Formula, Symmetry, Method, Formation enthalpy [eV/atom]
MgO₆Zn₅, "C2/m, monoclinic", r²SCAN, -1.77
Au₄Ge₃P₅, "P1, triclinic", r²SCAN, -0.14
CuPd₂, "P-3m1, trigonal", revTPSS, -0.05
Co₇Si₄Ti₄, "R3m, rhombohedral", r²SCAN, -0.68
CrN₂Re₂, "Pbcm, orthorhombic", r²SCAN, -0.28
ordered Ga₀.₅Al₀.₅GeTe₀.₅Se₀.₅, "R3m, rhombohedral", r²SCAN+rVV10, -0.41
In₁₅O₂₄Pb, "P-1, triclinic", HSE, -1.57
B₂O₄Sn, "Pbcn, orthorhombic", r²SCAN, -2.19
Ga₂₄In₈NP₃₁, "P1, triclinic", r²SCANh, -0.47
C₇Ti₃W₄, "R-3m, rhombohedral", r²SCAN, -0.55
Zr3Re5Co, R-3, r²SCAN, -0.38
boron monoselenide, "R-3m, rhombohedral", vdW-DF-cx, -0.17
Mn4Co4Rh4SnSb3, Cmmm, r²SCAN, -0.34
Cr₃N₂Pt₂, "P-3m1, trigonal", r²SCAN, -0.52
K₄Se₄Sn, "P-43n, cubic", r²SCAN+rVV10, -1.21
TaIr2, Pnma, DFT-LDA, -0.62